[DFT (r2SCAN)] monoclinic Ru7Nb3O20 [P2/c]: E_f = -1.71 eV atom⁻¹
[hybrid DFT (HSE06)] orthorhombic Bi2OF4 [Cmcm]: computed Eg^dir = 4.45 eV, computed energy gap including spin-orbit interaction = 3.49 eV
[RPA, on RPBE's structures] cubic LiPtZn2(111) [F-43m] (remark: relaxed again to a volume 9% larger than its try's): H adsorption energy (RPA) = -0.19 eV
[DFT (PBEsol)] trigonal NaLiHfZr3N6 [P3112]: shear modulus = 132 GPa, Young's modulus = 319 GPa
[DFT (PBEsol)] La3Mg3Ni2Zn [P-62m], (21-30) surface, no spin: surface energy γ = 1.00 J/m^2
[r²SCAN+rVV10] orthorhombic CaSnN2 [Fdd2]: theoretical density = 5.32 g/cm³, energy of cohesion = 4.44 eV atom⁻¹
[DD-RSH-CAM with spin-orbit coupling] triclinic Mg7Be15In2Te24 [P1]: computed energy band gap = 1.23 eV
[DFT (r2SCAN)] orthorhombic cadmium silicon diphosphide [Pca21]: net magnetization = 0.00 μB per atom
[hybrid DFT (HSE06)] tetragonal KGdHfO4 [P-421m]: computed energy band gap = 5.27 eV
[DFT (r2SCAN)] TlCu2Se2 [I4/mmm]: atomic volume = 21.3 Å³ per atom
[r²SCAN+U] monoclinic Co8OsO4(SO4)7 [Pm] (remark: the magnetic order is undecided): net magnetization = 0.21 μB per atom
[DFT (r2SCAN)] tetragonal AlHfTe [P4/nmm]: computed energy band gap = 0.00 eV
[r²SCAN+rVV10] tetragonal Lu5Ag2Sb(100) [I4/mcm]: surface energy γ = 1.37 J/m^2
[r²SCAN+rVV10] hexagonal CsKC14Bi6 [P6]: atomic volume = 21.6 Å³ per atom
[DFT (r2SCAN)] hexagonal Ta2InC [P63/mmc]: bulk modulus K = 181 GPa
[DFT (r2SCAN)] orthorhombic gadolinium dioxycarbonate [Pbcn]: computed energy band gap = 4.38 eV